Calculations on thermal ALD of Rh on Rh(111) from Rh(MeCp)(chd), then CH3CH2I, then H2 (doses: 10 Pa for 2 s then 100 Pa for 10 s then 100 Pa for 10 s, with 5 s purges, chd: 1,3-cyclohexadiene) with a mean-field microkinetic model on r²SCAN+rVV10//rev-vdW-DF2 (worse than guessing on published processes) (remark: this model missed its lab check; the model has no sink for the precursor's carbon, so any that stays limits growth; the slab's lower magnetic state isn't used; no growth of Rh, with solid C favoured; that may be false, as this functional puts deposition too far uphill; not yet steady) yield a net GPC (Rh, 100 °C) of 0.0055 atoms/nm².